DFT results

With HSE06//r²SCAN+rVV10, we obtain for initially bare AlN(10-10), after adsorbing 13.0 Cl per nm² (0.93 nm² cell) (remark: a rebuilt layer, which a real surface needn't reach) a vacuum-referenced VBM of the slab's upper half of -8.13 eV and a lowest empty level of the top half of the slab, measured from vacuum of -4.22 eV.
With HSE06//r²SCAN+rVV10, we obtain for a rearranged configuration of clean monoclinic HfO2(001) after Br-for-O substitution (5.7 O nm⁻², 2 Br per O) (1.05 nm^2 surface supercell) (remark: a rebuilt layer, which a real surface needn't reach) a vacuum-referenced VBM of the slab's upper half of -7.96 eV and a lowest empty level of the top half of the slab, measured from vacuum of -3.65 eV.
Calculations on a restructured surface of fluorine-containing amorphous Al2O3 following exchange of 5.4 oxygen atoms per nm² for 2 F apiece (1.11 nm^2 surface supercell) with HSE06//r²SCAN+rVV10 (remark: a rebuilt layer, which a real surface needn't reach; one patch of a glass that a learned potential made) yield a vacuum-referenced VBM of the slab's upper half of -9.40 eV and a lowest empty level of the top half of the slab, measured from vacuum of -2.77 eV.
With r²SCAN+rVV10, we obtain for hydroxyl-covered β-Ga2O3(010) (5.8 bridging and 5.8 terminal OH/nm²) after OH-to-Cl ligand exchange at 5.8 sites/nm² (1.37 nm^2 surface supercell) a vacuum-referenced VBM of the slab's upper half of -7.95 eV and a lowest empty level of the top half of the slab, measured from vacuum of -4.76 eV.